rhombohedral MnCa2I6 [R-3], isolated sheet, 2-layer slab | BEEF-vdW | total magnetic moment per atom 0.56 μB/atom
trigonal InZnAg [P3m1] | DFT-r2SCAN | calculated bandgap 0.00 eV
HfAg3S4 [P-43m], neutral Ag-on-Hf antisite, 32-atom cell | DFT-r2SCAN | mean outward NN displacement Δr around the defect 0.065 Å | maximum atomic displacement in the host lattice 0.092 Å
tetragonal InCaSr2N [P4/mmm] | DFT-PBEsol | mean density of states in a window of roughly ±0.4 eV centred on EF 0.852 states/eV per atom
FeRh2Sn [I4/mmm], (100) surface, 6.1 Å film | DFT-r2SCAN | work function Φ 4.42 eV
rhombohedral NiSrH6 [R-3m], point defect V_Sr^0, 32-atom supercell, referenced to the pure elements | DFT-HSE06 (remark: doubtful: it includes the strain energy of another functional's geometry) | formation energy 9.03 eV
monoclinic Zn4CdSe2Te3 [Cm], point defect V_Se^0 (next to 1 Cd and 3 Zn), 30 atoms per supercell | DFT-HSE06 | calculated widest DOS gap near the Fermi level EF 2.192 eV | calculated electronic gap between occupied and empty levels 2.192 eV
rhombohedral Sn2LiNaBr6 [R3], point defect Bi_Sn (site 1 of 2), substituted fraction x = 1/6 | RS-DDH | net spin magnetization integrated over the cell 1 μ_B | maximum spin magnetic moment on a single atom 0.406 μ_B
AgInBi [Immm] | MS1 (remark: doubtful: it includes the strain energy of another functional's geometry) | ΔHf 0.02 eV/atom
trigonal MoTa2Ti6 [P-3], (0001)-oriented surface, 8.4 Å thick layer | DFT-r2SCAN (remark: doubtful: the cells may differ in a second way, such as a distortion that only some of them made, so their differences needn't come from the stated change) | mean density of states in a window of roughly ±0.2 eV centred on EF 1.372 states/eV per atom
tetragonal Pd5Sc4Ca [P4/mmm], (110)-oriented surface, 9.4 Å thick layer | r2SCAN+D3(BJ)-ATM | mean density of states in a window of roughly ±0.2 eV centred on EF 0.590 states/eV per atom
monoclinic Pd5Fe2 [C2/c], (001)-oriented surface, 10.5 Å thick layer | DFT-HSE06 | work function Φ 4.53 eV
L12 CrPt3 [Pm-3m], (111) surface, 4.5 Å film | r2SCAN+SOC (remark: doubtful: it includes the strain energy of another functional's geometry) | E_surf 1.79 J/m^2
NiGe [P4/nmm], (001) surface, 19.2 Å film | DFT-HSE06 | calculated bandgap 0.00 eV
trigonal Zn6S5Se [P31m], point defect Se_S^0 (site 1 of 2), 36 atoms per supercell | DFT-HSE06 | calculated widest DOS gap near the Fermi level EF 3.177 eV | calculated electronic gap between occupied and empty levels 3.177 eV
monoclinic CdCu2GeS3Se [Cm], (010)-oriented surface, 3.9 Å thick layer | HSE03 | electron affinity χ 3.70 eV
Mg3V2O8 [Cmce], Se substituting for O (site 1 of 3), 1 in 16 | DFT-r2SCAN | substitution energy 5.40 eV
orthorhombic Ni16Fe6CoMn [Cmmm] | DFT-HSE06 | volume per atom 11.4 A^3/atom
AlSr, film, in (11-20) orientation,, approximately 9 Å thick, with Ga on the outermost Al sites | DFT-PBEsol | average nearest-neighbor distance 2.926 Å | z_max − z_min of the atomic positions 6.823 Å | substituent–host nearest-neighbor distance in the film 2.589 Å
trigonal W6V2CN7 [P3m1] | SCAN+rVV10 | mean density of states in a window of roughly ±0.4 eV centred on EF 0.428 states/eV per atom
orthorhombic TiZrHf2N2 [Amm2], (010)-oriented surface, 11.2 Å thick layer | MACE-MPA-0 (machine-learned potential) | E_surf 2.03 J/m^2
trigonal Mo2C (dimolybdenum carbide) [P-31m], point defect Hf_Mo, substituted fraction x = 1/18 | DFT-r2SCAN (remark: doubtful) | substitution energy -1.40 eV
trigonal CoRhRu [P3m1] | DFT-HSE06 | maximum spin magnetic moment on a single atom 2.224 μ_B
trigonal Al4Fe3Mn2 [P-3m1], (10-10)-oriented surface, 3.5 Å thick layer | PBEsol+DMFT | calculated bandgap 0.00 eV